First-principles data

Rb3PrTb2Te6 (C2/m) by r2SCAN+rVV10 -> dNN(Tb–Te) 3.11 Å, dNN(Pr–Te) 3.19 Å, dNN(Rb–Te) 3.58 Å
La2Ni4PdAs3 (No. 115) by r2SCAN meta-GGA -> dNN(Ni–As) 2.35 Å, dNN(Ni–Pd) 2.46 Å, dNN(La–Ni) 3.17 Å
Sc4RuCu2In (No. 166) by r2SCAN meta-GGA -> dNN(Sc–Ru) 2.65 Å, dNN(Sc–Cu) 2.78 Å, dNN(Sc–In) 2.95 Å
HgAu2Te2 (No. 12) by r2SCAN+rVV10 -> dNN(Au–Te) 2.61 Å, dNN(Hg–Te) 2.74 Å